Calculated properties

DFT-HSE06 gives orthorhombic LiSc<sub>2</sub>NbN<sub>4</sub> in #42 an a-axis lattice constant of 6.196 Å, a b lattice parameter of 9.024 Å, a unit-cell edge length c of 6.204 Å, a density of 4.707 g/cc, an avg. NN distance r<sub>NN</sub> of 2.066 Å and an average distance from Li to its 6 nearest neighbors of 2.283 Å.
DFT-r2SCAN gives As substituting for Si (next to 3 Ge and 1 Si) in SnGe7Si4 in Pm (12.5% As) an a-axis lattice constant of 7.002 Å, a b lattice parameter of 4.017 Å, a unit-cell edge length c of 9.795 Å, an average of the 4 shortest interatomic distances from the doping site of 2.492 Å and a volume change per atom of 1.174 %.
DFT-r2SCAN gives Mo substituting for Zr (site 2 of 4) in Zr3CN2 in P-6m2 (16.7% Mo) an a-axis lattice constant of 3.172 Å, a unit-cell edge length c of 16.60 Å, an average of the 6 shortest interatomic distances from the doping site of 2.215 Å and a volume change per atom of -3.007 %.
DFT-r2SCAN predicts that a substitutional boron impurity at the carbon site (B<sub>C</sub>) (site 2 of 2) in hexagonal Ta<sub>4</sub>AuC<sub>3</sub> in #194 (doped with 16.7% boron) has an a-axis lattice constant of 3.150 Å, a unit-cell edge length c of 24.30 Å, an average of the 6 shortest interatomic distances from the doping site of 2.230 Å and a volume change per atom of 0.939 %.